Calculated properties

At the PBEsol level, SrAg6F8 (space group R-3) shows a calculated E_g of 0.66 eV.
According to r2SCAN, ScLi2Sb (space group P4/mmm) (on the lattice of ScAg2Sb) has a density of states within about 0.2 eV of the Fermi energy of 0.273 states/eV per atom, a mean Fermi speed of 4.254 10⁵ m/s, a Drude plasma energy ħω_p averaged over directions of 2.778 eV, a free-carrier plasma energy in the ab plane of 3.119 eV, a c-axis Drude plasma frequency of 1.921 eV and a product of resistivity and electron mean free path, averaged over directions of 31.41 10⁻¹⁶ Ω m².
According to PBEsol, Li3AlP2 (space group Ibam) has a ΔE_f of -0.68 eV per atom.
According to PBEsol, YbPd2Si2 (space group I4/mmm) (remark: without LO-TO splitting) has a highest phonon wavenumber at q = 0 (without LO–TO splitting) of 422 1/cm.
At the vdW-DF2 level, B4P2AsSb (space group R3m) shows a calculated direct gap E_g,dir of 1.787 eV.
According to r2SCAN, InGa4P5 (space group R3m) (on the lattice of InGa4As5) has an avg. NN distance r_NN of 2.461 Å and a ⟨d_NN⟩ (P site, 4-fold coordination) of 2.495 Å.
According to LAK, BaSrNi2O6 (space group Fm-3m) (remark: doubtful) has a density of states within about 0.4 eV of the Fermi energy of 0.770 states/eV per atom and a spin polarization ratio near the Fermi energy of -43.95 %.
According to r2SCAN, SnGe5Si2 (space group Cmm2) (+1.5% biaxial strain in the (001) plane) has a mean atomic volume of 23.9 Å³/atom.